First-principles data

When Ta$_3$O$_8$ (space group Pmma) (+0.75% uniaxial strain parallel to [010]) is calculated with r²SCAN, the longest O–neighbour distance in the first coordination sphere is 2.119 Å and the average strain perpendicular to the loading direction is -0.083 %.
We ran r²SCAN+D3(BJ) on C$_{12}$H$_8$O$_4$S$_4$ (space group C222$_1$) ((001)-plane biaxial strain: -2.4%) and found that its longest O–neighbour distance in the first coordination sphere is 1.447 Å and its ε$_{zz}$ (z normal to the (001) plane) is 1.391 %.
We ran r²SCAN on AgAlO2 (space group Pna21) (-0.5% biaxial strain in the (001) plane) and found that its longest O–neighbour distance in the first coordination sphere is 1.761 Å and its ε$_{zz}$ (z normal to the (001) plane) is 0.512 %.
When Ba$_3$ZrTi$_2$O$_9$ (space group Pmm2) ((010)-plane biaxial strain: +3%) is calculated with r²SCAN, the longest O–neighbour distance in the first coordination sphere is 2.191 Å and the ε$_{zz}$ (z normal to the (010) plane) is -1.855 %.
We ran HSE06 on MgMnMo$_2$O$_8$ (space group P2) ((010)-plane biaxial strain: -0.5%) and found that its longest O–neighbour distance in the first coordination sphere is 2.182 Å and its ε$_{zz}$ (z normal to the (010) plane) is 0.526 %.
We ran r²SCAN+rVV10 on C$_{15}$Bi$_2$O$_{15}$W$_3$ (space group P$\bar{1}$) (pressurized to 2 GPa) and found that its longest O–neighbour distance in the first coordination sphere is 1.151 Å.
When Ti9O17 (space group P-1) is calculated with r²SCAN, the longest O–neighbour distance in the first coordination sphere is 2.169 Å.
When HfTi3O8 (space group Immm) (-0.8% uniaxial strain along [100]) is calculated with HSE06, the longest O–neighbour distance in the first coordination sphere is 2.065 Å and the average strain perpendicular to the loading direction is 0.268 %.
We ran r²SCAN on calcium selenite (space group P2$_1$/c) ((010)-plane biaxial strain: -0.75%) and found that its longest O–neighbour distance in the first coordination sphere is 1.725 Å and its ε$_{zz}$ (z normal to the (010) plane) is 0.340 %.
When B-Ta2O5 (space group C2/c) (+1% biaxial strain in the (001) plane) is calculated with HSE06, the longest O–neighbour distance in the first coordination sphere is 2.150 Å and the ε$_{zz}$ (z normal to the (001) plane) is -0.769 %.
We ran r²SCAN on K$_2$CuC$_2$O$_6$ (space group Fdd2) (pressurized to 9 GPa) and found that its longest O–neighbour distance in the first coordination sphere is 1.305 Å and its relative change in volume ΔV/V$_0$ is -16.95 %.
We ran r²SCAN on NiVO$_4$ (space group P2/c) (pressurized to 4.5 GPa) and found that its longest O–neighbour distance in the first coordination sphere is 2.001 Å and its relative change in volume ΔV/V$_0$ is -2.049 %.
We ran r²SCAN on Sr3GeO (space group Pnma) (+1.5% biaxial strain in the (001) plane) and found that its longest O–neighbour distance in the first coordination sphere is 2.606 Å and its ε$_{zz}$ (z normal to the (001) plane) is -0.919 %.
We ran rVV10 on C$_4$H$_5$NO$_4$Se (space group P$\bar{1}$) and found that its longest O–neighbour distance in the first coordination sphere is 1.635 Å.
We ran HSE06+D3 on B$_2$S$_2$O$_9$ (space group C2) ((001)-plane biaxial strain: +0.5%) and found that its longest O–neighbour distance in the first coordination sphere is 1.511 Å and its ε$_{zz}$ (z normal to the (001) plane) is -0.353 %.
We ran HSE06+D3 on C$_6$H$_{10}$N$_2$O$_4$ (space group Ibam) (pressurized to 4 GPa) and found that its longest O–neighbour distance in the first coordination sphere is 1.263 Å and its relative change in volume ΔV/V$_0$ is -10.54 %.
We ran r²SCAN on Sr2CoN2O8 (space group C2/m) (at 4 GPa) (remark: doubtful: the cells may be in different spin or electronic states, so their differences needn't come from the stated change) and found that its longest O–neighbour distance in the first coordination sphere is 1.435 Å and its relative change in volume ΔV/V$_0$ is -5.752 %.
When VMo$_2$NbO$_8$ (space group P2/m) ((100)-plane biaxial strain: +0.5%) is calculated with r²SCAN, the longest O–neighbour distance in the first coordination sphere is 2.046 Å and the ε$_{zz}$ (z normal to the (100) plane) is -0.574 %.
When WTeO$_6$ (space group Cmmm) ((100)-plane biaxial strain: +1.6%) is calculated with r²SCAN, the longest O–neighbour distance in the first coordination sphere is 1.931 Å and the ε$_{zz}$ (z normal to the (100) plane) is -0.490 %.
We ran PBEsol on Gd$_3$RuO$_7$ (space group Cmcm) ((010)-plane biaxial strain: -2.25%) and found that its longest O–neighbour distance in the first coordination sphere is 2.280 Å and its ε$_{zz}$ (z normal to the (010) plane) is 2.227 %.
When C$_7$H$_8$O$_2$Te (space group P$\bar{1}$) is calculated with r²SCAN+D3(BJ), the longest O–neighbour distance in the first coordination sphere is 1.430 Å.
When TiO2(B) (space group C2/m) (-1% uniaxial strain along [100]) is calculated with r²SCAN, the longest O–neighbour distance in the first coordination sphere is 2.130 Å and the average strain perpendicular to the loading direction is 0.318 %.
When copper molybdate (space group Cmcm) (+0.8% uniaxial strain parallel to [100]) is calculated with HSE06, the longest O–neighbour distance in the first coordination sphere is 2.000 Å and the average strain perpendicular to the loading direction is -0.301 %.
We ran r²SCAN on CoVO$_4$ (space group Cmmm) and found that its longest O–neighbour distance in the first coordination sphere is 1.883 Å.